Simulation summary

[r²SCAN+rVV10] rutile TiO2 with 2 B_Ti and 1 V_O per 8-f.u. cell, lowest arrangement found, stress-free, space group P1, the ideal rutile cell's axes a ≤ b (remark: this method missed its lab check; the rutile cell is probably only metastable; the cell is polar, so this may be a frozen ferroelectric's response; undoped rutile TiO2 comes out much too soft): soft-mode frequency along the a axis = 137 cm-1, soft-mode frequency along the b axis = 138 cm-1, soft-mode frequency ωs in the c direction = 302 cm-1, soft-mode dielectric strength normalised to the sum over all polar phonons (E ∥ a) = 0.11, proportion of the ionic dielectric response along b arising from the soft phonon = 0.14, soft-mode fraction of the ionic dielectric constant along c = 0.16
[LDA] rutile-phase TiO2, (101) film at +2% biaxial strain, space group P1, the ideal rutile cell's axes (remark: the same calculation in r2SCAN+rVV10 missed its lab check; its symmetry isn't settled; r2SCAN+rVV10 missed a lab check of how strain shifts anatase's soft mode; undoped rutile TiO2 comes out much too soft): soft-mode frequency along the a axis = 67 cm-1, soft-mode frequency along the b axis = 78 cm-1, soft-mode frequency ωs in the c direction = 67 cm-1, soft-mode dielectric strength normalised to the sum over all polar phonons (E ∥ a) = 0.14, proportion of the ionic dielectric response along b arising from the soft phonon = 0.33, soft-mode fraction of the ionic dielectric constant along c = 0.19
[PBEsol] (111) rs-SrO/rs-BaO SL, 2 and 1 cation planes in turn, stress-free, space group P-3m1, pseudocubic axes a ≤ b ≤ c (remark: the same calculation in r2SCAN+rVV10 missed its lab check): soft-mode frequency along the a axis = 152 cm-1, soft-mode frequency along the b axis = 152 cm-1, soft-mode frequency ωs in the c direction = 152 cm-1, soft-mode dielectric strength normalised to the sum over all polar phonons (E ∥ a) = 0.13, proportion of the ionic dielectric response along b arising from the soft phonon = 0.13, soft-mode fraction of the ionic dielectric constant along c = 0.13
[r²SCAN+rVV10] perovskite CaTiO3 with 1 Sn for Ti in 8 formula units, stress-free, space group P1, pseudocubic axes a ≤ b ≤ c (remark: this method missed its lab check; functionals disagree on how polar it is; the cell is polar, so this may be a frozen ferroelectric's response): soft-mode frequency along the a axis = 74 cm-1, soft-mode frequency along the b axis = 83 cm-1, soft-mode frequency ωs in the c direction = 91 cm-1, soft-mode dielectric strength normalised to the sum over all polar phonons (E ∥ a) = 0.38, proportion of the ionic dielectric response along b arising from the soft phonon = 0.28, soft-mode fraction of the ionic dielectric constant along c = 0.20
[LDA] rutile TiO2 with 2 Al_Ti and 1 V_O per 8-f.u. cell, lowest arrangement found, (001) film at 0% biaxial strain, space group Cm, the ideal rutile cell's axes a ≤ b (remark: the same calculation in r2SCAN+rVV10 missed its lab check; r2SCAN+rVV10 missed a lab check of how strain shifts anatase's soft mode; undoped rutile TiO2 comes out much too soft): soft-mode frequency along the a axis = 271 cm-1, soft-mode frequency along the b axis = 271 cm-1, soft-mode frequency ωs in the c direction = 126 cm-1, soft-mode dielectric strength normalised to the sum over all polar phonons (E ∥ a) = 0.11, proportion of the ionic dielectric response along b arising from the soft phonon = 0.11, soft-mode fraction of the ionic dielectric constant along c = 0.13
[PBEsol] a (001) superlattice of perovskite SrTiO3 and CaZrO3, 1 and 1 cation planes in turn, stress-free, space group Pc, pseudocubic axes a ≤ b (remark: the same calculation in r2SCAN+rVV10 missed its lab check; the cell is polar, so this may be a frozen ferroelectric's response; omits the quantum motion that keeps real SrTiO3 non-polar): soft-mode frequency along the a axis = 49 cm-1, soft-mode frequency along the b axis = 49 cm-1, soft-mode frequency ωs in the c direction = 49 cm-1, soft-mode dielectric strength normalised to the sum over all polar phonons (E ∥ a) = 0.24, proportion of the ionic dielectric response along b arising from the soft phonon = 0.24, soft-mode fraction of the ionic dielectric constant along c = 0.53
[r²SCAN+rVV10] perovskite (SrTiO3)_4 containing 1 substitutional Ba at Sr positions, (001) film at +3% biaxial strain, space group Pmm2, pseudocubic axes a ≤ b (remark: this method missed its lab check; for one orientation of the dopants; the cell is polar, so this may be a frozen ferroelectric's response; its symmetry isn't settled; r2SCAN+rVV10 missed a lab check of how strain shifts anatase's soft mode; omits the quantum motion that keeps real SrTiO3 non-polar): soft-mode frequency along the a axis = 112 cm-1, soft-mode frequency along the b axis = 112 cm-1, soft-mode frequency ωs in the c direction = 133 cm-1, soft-mode dielectric strength normalised to the sum over all polar phonons (E ∥ a) = 0.21, proportion of the ionic dielectric response along b arising from the soft phonon = 0.21, soft-mode fraction of the ionic dielectric constant along c = 0.13
[PBEsol] Hf-doped rutile TiO2 (1 Hf replacing Ti in 8 formula units), (101) film clamped to the lattice of SnO2, space group P1, the ideal rutile cell's axes (remark: the same calculation in r2SCAN+rVV10 missed its lab check; for one orientation of the dopants; the cell is polar, so this may be a frozen ferroelectric's response; r2SCAN+rVV10 missed a lab check of how strain shifts anatase's soft mode; undoped rutile TiO2 comes out much too soft): soft-mode frequency along the a axis = 69 cm-1, soft-mode frequency along the b axis = 107 cm-1, soft-mode frequency ωs in the c direction = 91 cm-1, soft-mode dielectric strength normalised to the sum over all polar phonons (E ∥ a) = 0.13, proportion of the ionic dielectric response along b arising from the soft phonon = 0.29, soft-mode fraction of the ionic dielectric constant along c = 0.25
[LDA] rutile TiO2 with 1 Ga for Ti and 1 interstitial H in 8 formula units, lowest arrangement found, stress-free, space group P1, the ideal rutile cell's axes a ≤ b (remark: the same calculation in r2SCAN+rVV10 missed its lab check; undoped rutile TiO2 comes out much too soft): soft-mode frequency along the a axis = 59 cm-1, soft-mode frequency along the b axis = 59 cm-1, soft-mode frequency ωs in the c direction = 109 cm-1, soft-mode dielectric strength normalised to the sum over all polar phonons (E ∥ a) = 0.25, proportion of the ionic dielectric response along b arising from the soft phonon = 0.23, soft-mode fraction of the ionic dielectric constant along c = 0.51
[LDA] rutile TiO2 with 1 Bi for Ti and 1 Ta for Ti in 8 formula units, lowest arrangement found, stress-free, space group Cm, the ideal rutile cell's axes a ≤ b (remark: the same calculation in r2SCAN+rVV10 missed its lab check; the cell is polar, so this may be a frozen ferroelectric's response; undoped rutile TiO2 comes out much too soft): soft-mode frequency along the a axis = 74 cm-1, soft-mode frequency along the b axis = 74 cm-1, soft-mode frequency ωs in the c direction = 161 cm-1, soft-mode dielectric strength normalised to the sum over all polar phonons (E ∥ a) = 0.14, proportion of the ionic dielectric response along b arising from the soft phonon = 0.14, soft-mode fraction of the ionic dielectric constant along c = 0.24
[PBEsol] (001)-oriented SrTiO3/LaAlO3 perovskite superlattice, 1 and 1 cation planes in turn, stress-free, space group P4bm, pseudocubic axes a ≤ b (remark: the same calculation in r2SCAN+rVV10 missed its lab check; omits the quantum motion that keeps real SrTiO3 non-polar): soft-mode frequency along the a axis = 118 cm-1, soft-mode frequency along the b axis = 118 cm-1, soft-mode frequency ωs in the c direction = 178 cm-1, soft-mode dielectric strength normalised to the sum over all polar phonons (E ∥ a) = 0.14, proportion of the ionic dielectric response along b arising from the soft phonon = 0.14, soft-mode fraction of the ionic dielectric constant along c = 0.36
[PBEsol] zinc-doped TiO2 anatase (1 Zn in place of titanium and 1 vacant oxygen site in 16 formula units), lowest arrangement found, stress-free, space group Pm, the ideal anatase cell's axes a ≤ b (remark: the same calculation in r2SCAN+rVV10 missed its lab check; the cell is polar, so this may be a frozen ferroelectric's response): soft-mode frequency along the a axis = 136 cm-1, soft-mode frequency along the b axis = 122 cm-1, soft-mode frequency ωs in the c direction = 313 cm-1, soft-mode dielectric strength normalised to the sum over all polar phonons (E ∥ a) = 0.12, proportion of the ionic dielectric response along b arising from the soft phonon = 0.21, soft-mode fraction of the ionic dielectric constant along c = 0.60
[PBEsol] TiO2 (anatase, 8 f.u.) with Ti partially replaced by 1 Sc and 1 Ta, lowest arrangement found, stress-free, space group P-42m, the ideal anatase cell's axes a ≤ b (remark: the same calculation in r2SCAN+rVV10 missed its lab check): soft-mode frequency along the a axis = 51 cm-1, soft-mode frequency along the b axis = 51 cm-1, soft-mode frequency ωs in the c direction = 340 cm-1, soft-mode dielectric strength normalised to the sum over all polar phonons (E ∥ a) = 0.15, proportion of the ionic dielectric response along b arising from the soft phonon = 0.15, soft-mode fraction of the ionic dielectric constant along c = 0.61
[PBEsol] rutile TiO2 with 2 Y_Ti and 1 V_O per 8-f.u. cell, lowest arrangement found, (101) film clamped to the lattice of IrO2, space group P1, the ideal rutile cell's axes (remark: the same calculation in r2SCAN+rVV10 missed its lab check; the rutile cell is partly reconstructed; the cell is polar, so this may be a frozen ferroelectric's response; r2SCAN+rVV10 missed a lab check of how strain shifts anatase's soft mode; undoped rutile TiO2 comes out much too soft): soft-mode frequency along the a axis = 248 cm-1, soft-mode frequency along the b axis = 78 cm-1, soft-mode frequency ωs in the c direction = 78 cm-1, soft-mode dielectric strength normalised to the sum over all polar phonons (E ∥ a) = 0.10, proportion of the ionic dielectric response along b arising from the soft phonon = 0.28, soft-mode fraction of the ionic dielectric constant along c = 0.47
[PBEsol] rock-salt MgO supercell with 2 of its 16 Mg atoms replaced by Be, one quasi-random cell, (001) film at +2% biaxial strain, space group P1, pseudocubic axes a ≤ b (remark: the same calculation in r2SCAN+rVV10 missed its lab check; r2SCAN+rVV10 missed a lab check of how strain shifts anatase's soft mode): soft-mode frequency along the a axis = 375 cm-1, soft-mode frequency along the b axis = 375 cm-1, soft-mode frequency ωs in the c direction = 449 cm-1, soft-mode dielectric strength normalised to the sum over all polar phonons (E ∥ a) = 0.19, proportion of the ionic dielectric response along b arising from the soft phonon = 0.10, soft-mode fraction of the ionic dielectric constant along c = 0.11
[LDA] rutile TiO2 with 2 Sc_Ti and 1 V_O per 8-f.u. cell, lowest arrangement found, (101) film clamped to the lattice of IrO2, space group P1, the ideal rutile cell's axes (remark: the same calculation in r2SCAN+rVV10 missed its lab check; r2SCAN+rVV10 missed a lab check of how strain shifts anatase's soft mode; undoped rutile TiO2 comes out much too soft): soft-mode frequency along the a axis = 223 cm-1, soft-mode frequency along the b axis = 223 cm-1, soft-mode frequency ωs in the c direction = 279 cm-1, soft-mode dielectric strength normalised to the sum over all polar phonons (E ∥ a) = 0.19, proportion of the ionic dielectric response along b arising from the soft phonon = 0.22, soft-mode fraction of the ionic dielectric constant along c = 0.27
[LDA] TiO2 in the rutile structure with Ti partially replaced by Mg and Ta (4 and 8, respectively, in 12 formula units), lowest arrangement found, stress-free, space group P42/mnm, the ideal rutile cell's axes a ≤ b (remark: the same calculation in r2SCAN+rVV10 missed its lab check; undoped rutile TiO2 comes out much too soft): soft-mode frequency along the a axis = 219 cm-1, soft-mode frequency along the b axis = 219 cm-1, soft-mode frequency ωs in the c direction = 297 cm-1, soft-mode dielectric strength normalised to the sum over all polar phonons (E ∥ a) = 0.74, proportion of the ionic dielectric response along b arising from the soft phonon = 0.74, soft-mode fraction of the ionic dielectric constant along c = 0.91
[r²SCAN+rVV10] anatase TiO2 with 2 In for Ti and 2 Ta for Ti in 8 formula units, lowest arrangement found, stress-free, space group P-1, the ideal anatase cell's axes a ≤ b (remark: this method missed its lab check): soft-mode frequency along the a axis = 131 cm-1, soft-mode frequency along the b axis = 48 cm-1, soft-mode frequency ωs in the c direction = 271 cm-1, soft-mode dielectric strength normalised to the sum over all polar phonons (E ∥ a) = 0.36, proportion of the ionic dielectric response along b arising from the soft phonon = 0.24, soft-mode fraction of the ionic dielectric constant along c = 0.11
[PBEsol] perovskite (SrTiO3)_8 containing 5 substitutional Ba at Sr positions, one quasi-random cell, stress-free, space group Cm, pseudocubic axes a ≤ b ≤ c (remark: the same calculation in r2SCAN+rVV10 missed its lab check; the cell is polar, so this may be a frozen ferroelectric's response; omits the quantum motion that keeps real SrTiO3 non-polar): soft-mode frequency along the a axis = 141 cm-1, soft-mode frequency along the b axis = 144 cm-1, soft-mode frequency ωs in the c direction = 144 cm-1, soft-mode dielectric strength normalised to the sum over all polar phonons (E ∥ a) = 0.33, proportion of the ionic dielectric response along b arising from the soft phonon = 0.19, soft-mode fraction of the ionic dielectric constant along c = 0.19
[LDA] perovskite-type PbZrO3, stress-free, space group R3c, pseudocubic axes a ≤ b ≤ c (remark: the same calculation in r2SCAN+rVV10 missed its lab check; the cell is polar, so this may be a frozen ferroelectric's response): soft-mode frequency along the a axis = 62 cm-1, soft-mode frequency along the b axis = 62 cm-1, soft-mode frequency ωs in the c direction = 62 cm-1, soft-mode dielectric strength normalised to the sum over all polar phonons (E ∥ a) = 0.18, proportion of the ionic dielectric response along b arising from the soft phonon = 0.14, soft-mode fraction of the ionic dielectric constant along c = 0.14
[r²SCAN+rVV10] perovskite (SrTiO3)_8 containing 4 substitutional Ca at Sr positions, one quasi-random cell, (001) film at +2% biaxial strain, space group Pm, pseudocubic axes a ≤ b (remark: this method missed its lab check; the perovskite cell's tilts and polarity may come from its cation order; for one orientation of the dopants; the cell is polar, so this may be a frozen ferroelectric's response; r2SCAN+rVV10 missed a lab check of how strain shifts anatase's soft mode; omits the quantum motion that keeps real SrTiO3 non-polar): soft-mode frequency along the a axis = 184 cm-1, soft-mode frequency along the b axis = 69 cm-1, soft-mode frequency ωs in the c direction = 106 cm-1, soft-mode dielectric strength normalised to the sum over all polar phonons (E ∥ a) = 0.11, proportion of the ionic dielectric response along b arising from the soft phonon = 0.51, soft-mode fraction of the ionic dielectric constant along c = 0.21
[LDA] perovskite-type PbSnO3, stress-free, space group R3c, pseudocubic axes a ≤ b ≤ c (remark: the same calculation in r2SCAN+rVV10 missed its lab check; the cell is polar, so this may be a frozen ferroelectric's response): soft-mode frequency along the a axis = 66 cm-1, soft-mode frequency along the b axis = 66 cm-1, soft-mode frequency ωs in the c direction = 66 cm-1, soft-mode dielectric strength normalised to the sum over all polar phonons (E ∥ a) = 0.25, proportion of the ionic dielectric response along b arising from the soft phonon = 0.19, soft-mode fraction of the ionic dielectric constant along c = 0.19
[r²SCAN+rVV10] rock-salt MgO supercell with 6 of its 16 Mg atoms replaced by Be, one quasi-random cell, stress-free, space group P1, pseudocubic axes a ≤ b ≤ c (remark: this method missed its lab check; the rock-salt cell is probably only metastable; the rock-salt cell is far from its ideal form): soft-mode frequency along the a axis = 338 cm-1, soft-mode frequency along the b axis = 156 cm-1, soft-mode frequency ωs in the c direction = 101 cm-1, soft-mode dielectric strength normalised to the sum over all polar phonons (E ∥ a) = 0.06, proportion of the ionic dielectric response along b arising from the soft phonon = 0.11, soft-mode fraction of the ionic dielectric constant along c = 0.15
[PBEsol] rutile-phase TiO2, (100) film clamped to the lattice of IrO2, space group Pnn2, the ideal rutile cell's axes (remark: the same calculation in r2SCAN+rVV10 missed its lab check; the cell is polar, so this may be a frozen ferroelectric's response; r2SCAN+rVV10 missed a lab check of how strain shifts anatase's soft mode; undoped rutile TiO2 comes out much too soft): soft-mode frequency along the a axis = 175 cm-1, soft-mode frequency along the b axis = 177 cm-1, soft-mode frequency ωs in the c direction = 264 cm-1, soft-mode dielectric strength normalised to the sum over all polar phonons (E ∥ a) = 0.77, proportion of the ionic dielectric response along b arising from the soft phonon = 0.75, soft-mode fraction of the ionic dielectric constant along c = 0.91
[PBEsol] rutile TiO2 with 1 Sn for Ti in 8 formula units, (110) film at 0% biaxial strain, space group C2/m, the ideal rutile cell's axes a ≤ b (remark: the same calculation in r2SCAN+rVV10 missed its lab check; r2SCAN+rVV10 missed a lab check of how strain shifts anatase's soft mode; undoped rutile TiO2 comes out much too soft): soft-mode frequency along the a axis = 42 cm-1, soft-mode frequency along the b axis = 42 cm-1, soft-mode frequency ωs in the c direction = 42 cm-1, soft-mode dielectric strength normalised to the sum over all polar phonons (E ∥ a) = 0.43, proportion of the ionic dielectric response along b arising from the soft phonon = 0.43, soft-mode fraction of the ionic dielectric constant along c = 0.17
[PBEsol] anatase TiO2:Ge (4 Ge_Ti per 8 f.u.), one quasi-random cell, stress-free, space group P2221, the ideal anatase cell's axes a ≤ b (remark: the same calculation in r2SCAN+rVV10 missed its lab check): soft-mode frequency along the a axis = 287 cm-1, soft-mode frequency along the b axis = 287 cm-1, soft-mode frequency ωs in the c direction = 426 cm-1, soft-mode dielectric strength normalised to the sum over all polar phonons (E ∥ a) = 0.26, proportion of the ionic dielectric response along b arising from the soft phonon = 0.26, soft-mode fraction of the ionic dielectric constant along c = 0.82
[LDA] perovskite-type SrZrO3, (110) film at +2% biaxial strain, space group Pnma, pseudocubic axes a ≤ b (remark: the same calculation in r2SCAN+rVV10 missed its lab check; r2SCAN+rVV10 missed a lab check of how strain shifts anatase's soft mode): soft-mode frequency along the a axis = 143 cm-1, soft-mode frequency along the b axis = 143 cm-1, soft-mode frequency ωs in the c direction = 108 cm-1, soft-mode dielectric strength normalised to the sum over all polar phonons (E ∥ a) = 0.15, proportion of the ionic dielectric response along b arising from the soft phonon = 0.15, soft-mode fraction of the ionic dielectric constant along c = 0.41
[r²SCAN+rVV10] rutile TiO2 with 2 Er for Ti and 1 O vacancy in 8 formula units, lowest arrangement found, stress-free, space group Imm2, the ideal rutile cell's axes a ≤ b (remark: this method missed its lab check; undoped rutile TiO2 comes out much too soft): soft-mode frequency along the a axis = 222 cm-1, soft-mode frequency along the b axis = 222 cm-1, soft-mode frequency ωs in the c direction = 122 cm-1, soft-mode dielectric strength normalised to the sum over all polar phonons (E ∥ a) = 0.18, proportion of the ionic dielectric response along b arising from the soft phonon = 0.18, soft-mode fraction of the ionic dielectric constant along c = 0.21
[PBEsol] perovskite-type BaZrO3, (110) film at 0% biaxial strain, space group P-1, pseudocubic axes a ≤ b (remark: the same calculation in r2SCAN+rVV10 missed its lab check; its symmetry isn't settled; r2SCAN+rVV10 missed a lab check of how strain shifts anatase's soft mode): soft-mode frequency along the a axis = 104 cm-1, soft-mode frequency along the b axis = 112 cm-1, soft-mode frequency ωs in the c direction = 102 cm-1, soft-mode dielectric strength normalised to the sum over all polar phonons (E ∥ a) = 0.53, proportion of the ionic dielectric response along b arising from the soft phonon = 0.51, soft-mode fraction of the ionic dielectric constant along c = 0.54
[r²SCAN+rVV10] La-doped rutile TiO2 with 4 La replacing Ti and 2 O vacancies per 8 formula units, lowest arrangement found, stress-free, space group Cc, the ideal rutile cell's axes a ≤ b (remark: this method missed its lab check; the rutile cell is probably only metastable; the rutile cell is partly reconstructed; undoped rutile TiO2 comes out much too soft): soft-mode frequency along the a axis = 123 cm-1, soft-mode frequency along the b axis = 123 cm-1, soft-mode frequency ωs in the c direction = 142 cm-1, soft-mode dielectric strength normalised to the sum over all polar phonons (E ∥ a) = 0.15, proportion of the ionic dielectric response along b arising from the soft phonon = 0.15, soft-mode fraction of the ionic dielectric constant along c = 0.20
[PBEsol] rutile TiO2 with 2 Al for Ti and 1 O vacancy in 16 formula units, lowest arrangement found, (101) film at -1% biaxial strain, space group P1, the ideal rutile cell's axes (remark: the same calculation in r2SCAN+rVV10 missed its lab check; the rutile cell can't hold a distortion that may lower it; for one orientation of the dopants; the cell is polar, so this may be a frozen ferroelectric's response; r2SCAN+rVV10 missed a lab check of how strain shifts anatase's soft mode; undoped rutile TiO2 comes out much too soft): soft-mode frequency along the a axis = 19 cm-1, soft-mode frequency along the b axis = 19 cm-1, soft-mode frequency ωs in the c direction = 19 cm-1, soft-mode dielectric strength normalised to the sum over all polar phonons (E ∥ a) = 0.42, proportion of the ionic dielectric response along b arising from the soft phonon = 0.27, soft-mode fraction of the ionic dielectric constant along c = 0.98
[PBEsol] perovskite-type SrTiO3, (001) film at +3% biaxial strain, space group Ima2, pseudocubic axes a ≤ b (remark: the same calculation in r2SCAN+rVV10 missed its lab check; the cell is polar, so this may be a frozen ferroelectric's response; r2SCAN+rVV10 missed a lab check of how strain shifts anatase's soft mode; omits the quantum motion that keeps real SrTiO3 non-polar): soft-mode frequency along the a axis = 65 cm-1, soft-mode frequency along the b axis = 65 cm-1, soft-mode frequency ωs in the c direction = 67 cm-1, soft-mode dielectric strength normalised to the sum over all polar phonons (E ∥ a) = 0.26, proportion of the ionic dielectric response along b arising from the soft phonon = 0.26, soft-mode fraction of the ionic dielectric constant along c = 0.15